First-principles data

* AlN(10-10), with one NH2 on each top Al and one H on each top N, reaction N-AlMe2* + NH2 → N-AlMe(NH2)* + Me (ligand's substitution by a radical; following N-H* + AlMe3 → N-AlMe2* + CH4; the grafted Al is bonded to one N and one NH2 of the surface), 0.93 nm² cell: r²SCAN+rVV10 TS distance between the Al and N atoms that become bonded 1.90 Å, R(Al-C) in the transition-state geometry, bond broken 2.81 Å, lower bound on the magnitude of the imaginary frequency at the transition state 194 cm⁻¹